First-principles data

Compound, System, Theory, Remark, Result
a-SiO2 slab with 4.1 surface OH per nm², "MoO2Cl2 adsorbed on a full inhibitor layer of 2,2,6,6-tetramethyl-3,5-heptanedione (enol) (bound by Hthd + OH* → C11H19O2* + H2O; 1.4 per nm²), less one molecule per cell,, A = 1.45 nm², P = 10 Pa", transition-state theory on HSE06-D3(BJ)//r²SCAN+rVV10, not checked against measurements; one patch of a glass that a learned potential made; the slab has a lower form; with estimated vibrations, "log10 of the fractional coverage of physisorbed or chemisorbed intact molecules in equilibrium with the gas at 400 °C, not counting reactions -6.3"
clean W(110) surface, "HfCl4 adsorbed on a full inhibitor layer of C6H6 (bound by C6H6 → C6H5* + ½ H2; 2.7 per nm²), less one molecule per cell,, A = 1.48 nm², P = 10 Pa", transition-state theory on rev-vdW-DF2//r²SCAN+rVV10, not checked against measurements; with estimated vibrations, "log10 of the fractional coverage of physisorbed or chemisorbed intact molecules in equilibrium with the gas at 250 °C, not counting reactions 0.0"
clean Ru(0001) surface, "TiCl4 adsorbed, A = 1.01 nm², P = 10 Pa", transition-state theory on optB88-vdW//r²SCAN+rVV10, not checked against measurements, "log10 of the fractional coverage of physisorbed or chemisorbed intact molecules in equilibrium with the gas at 250 °C, not counting reactions 0.0"
amorphous Si3N4 with surface densities of 4.3 NH2 and 4.3 NH per nm², "tricarbonyl(1,3-cyclohexadiene)ruthenium adsorbed on a full inhibitor layer of acetylacetone (enol) (bound by Hacac + NH2* → C5H7O2* + NH3; 3.4 per nm²), A = 1.16 nm², P = 10 Pa", transition-state theory on r²SCAN+rVV10, not checked against measurements; one patch of a glass that a learned potential made; the slab has a lower form; with estimated vibrations, "log10 of the fractional coverage of physisorbed or chemisorbed intact molecules in equilibrium with the gas at 250 °C, not counting reactions -9.0"